First-principles data

formula, symmetry, case, theory, result
orthorhombic TlICl4, Fddd, -, Boltzmann equation in r²SCAN, r2SCAN BTE mode-averaged phonon linewidth normalized by frequency at 300 K 22.47 %
monoclinic Mg2HgSe3, Cc, -, Boltzmann equation in r²SCAN, r2SCAN BTE mode-averaged phonon linewidth normalized by frequency at 300 K 2.74 %; orientationally averaged κ_lat at 300 K from r2SCAN 1.35 W m⁻¹ K⁻¹
monoclinic ZrVO4, C2/c, temperature: 300, Boltzmann equation in r²SCAN, r2SCAN BTE mode-averaged phonon linewidth normalized by frequency at 300 K 1.78 %; off-diagonal share of the lattice thermal conductivity at 300 K from r2SCAN Boltzmann transport 6.04 %
tetragonal Ca4ZnO5, I4, -, Boltzmann equation in r²SCAN, r2SCAN BTE mode-averaged phonon linewidth normalized by frequency at 300 K 12.50 %
monoclinic CsSbS2, P2_1/c, -, Boltzmann equation in r²SCAN+rVV10, r2SCAN BTE mode-averaged phonon linewidth normalized by frequency at 300 K 8.97 %
monoclinic Ag2SiS3, P2_1/c, -, Boltzmann equation in r²SCAN+rVV10, r2SCAN BTE mode-averaged phonon linewidth normalized by frequency at 300 K 13.61 %
InSn2Br5, I4/mcm, -, Boltzmann equation in r²SCAN+rVV10, r2SCAN BTE mode-averaged phonon linewidth normalized by frequency at 300 K 51.40 %
orthorhombic Na2MgTe2, Ibam, -, Boltzmann equation in r²SCAN+rVV10, r2SCAN BTE mode-averaged phonon linewidth normalized by frequency at 300 K 12.05 %
CaAs2P, P-1, temperature: 300, Boltzmann equation in r²SCAN+rVV10, r2SCAN BTE mode-averaged phonon linewidth normalized by frequency at 300 K 1.76 %; off-diagonal share of the lattice thermal conductivity at 300 K from r2SCAN Boltzmann transport 3.14 %
orthorhombic Zn3SeS2, Fdd2, -, Boltzmann equation in r²SCAN+rVV10, "r2SCAN BTE mode-averaged phonon linewidth normalized by frequency at 300 K 1.33 %; average κL at 300 K (BTE, r2SCAN) 16.05 W m⁻¹ K⁻¹"
tetragonal TlGaTe2 (thallium gallium telluride), I4/mcm, -, Boltzmann equation in r²SCAN, r2SCAN BTE mode-averaged phonon linewidth normalized by frequency at 300 K 17.88 %
Cu6ZnFe2Si3S12, I-4, -, Boltzmann equation in r²SCAN, r2SCAN BTE mode-averaged phonon linewidth normalized by frequency at 300 K 2.62 %
Rb2WO4, C2/m, -, Boltzmann equation in r²SCAN, r2SCAN BTE mode-averaged phonon linewidth normalized by frequency at 300 K 16.57 %
Ti2GaC MAX phase, P6_3/mmc, temperature: 300, Boltzmann equation in r²SCAN, r2SCAN BTE mode-averaged phonon linewidth normalized by frequency at 300 K 1.01 %; off-diagonal share of the lattice thermal conductivity at 300 K from r2SCAN Boltzmann transport 0.41 %
trigonal Bi4Ga2S9, P-3c1, -, Boltzmann equation in r²SCAN+rVV10, r2SCAN BTE mode-averaged phonon linewidth normalized by frequency at 300 K 8.45 %
rhombohedral antimony telluride, -, temperature: 300, Boltzmann equation in r²SCAN+rVV10, r2SCAN BTE mode-averaged phonon linewidth normalized by frequency at 300 K 3.29 %; off-diagonal share of the lattice thermal conductivity at 300 K from r2SCAN Boltzmann transport 10.11 %
Mg2Al4Ge5O18, Cccm, -, Boltzmann equation in r²SCAN, r2SCAN BTE mode-averaged phonon linewidth normalized by frequency at 300 K 11.78 %
monoclinic Ag2HgSiSe2S2, C2, -, Boltzmann equation in r²SCAN, r2SCAN BTE mode-averaged phonon linewidth normalized by frequency at 300 K 14.49 %
cubic La3CuCl3, Pm-3m, -, Boltzmann equation in r²SCAN+rVV10, r2SCAN BTE mode-averaged phonon linewidth normalized by frequency at 300 K 15.18 %
monoclinic Ag2ZnSiO4, Pc, -, Boltzmann equation in r²SCAN, r2SCAN BTE mode-averaged phonon linewidth normalized by frequency at 300 K 8.50 %
rhombohedral LiSmS2, R-3m, -, Boltzmann equation in r²SCAN, r2SCAN BTE mode-averaged phonon linewidth normalized by frequency at 300 K 21.00 %
monoclinic Gd3As2Te, C2/m, temperature: 300, Boltzmann equation in r²SCAN, r2SCAN BTE mode-averaged phonon linewidth normalized by frequency at 300 K 0.68 %; off-diagonal share of the lattice thermal conductivity at 300 K from r2SCAN Boltzmann transport 1.77 %
orthorhombic MnScGaS4, Imma, temperature: 300, Boltzmann equation in r²SCAN, r2SCAN BTE mode-averaged phonon linewidth normalized by frequency at 300 K 2.20 %; off-diagonal share of the lattice thermal conductivity at 300 K from r2SCAN Boltzmann transport 5.00 %
AgHg2AlS4, I-42m, -, Boltzmann equation in r²SCAN, r2SCAN BTE mode-averaged phonon linewidth normalized by frequency at 300 K 8.29 %